With DFT-PBEsol, we obtain for Al2SeSTe (Cc, monoclinic) (remark: doubtful) an electron band mass of 0.39 m_0. With DFT (LDA), we obtain for a nanosheet of SiSb2Te4 (R-3m, rhombohedral) (number of layers: 2) an electron band mass of 0.07 m_0. With DFT-PBEsol, we obtain for Zr3PbSrO8 (Cm, monoclinic) an electron band mass of 1.66 m_0. With DFT-r2SCAN, we obtain for HfBa2S2Se2 (I4/mmm, tetragonal) (remark: doubtful) an electron band mass of 0.28 m_0. Calculations on a nanosheet of Mo2S2SeTe (C2/m, monoclinic) (number of layers: 3) with r2SCAN+D3(BJ) yield an electron band mass of 0.61 m_0. Calculations on SrPbBa2O4 (Cmmm, orthorhombic) with TASK (remark: doubtful) yield an electron band mass of 1.11 m_0. Calculations on Au6Rb4Cs2Sb3As (Pm, monoclinic) with DFT-PBEsol yield an electron band mass of 0.28 m_0. Calculations on Cs3K2AgSb2 (R-3m) with optPBE-vdW yield an electron band mass of 0.18 m_0.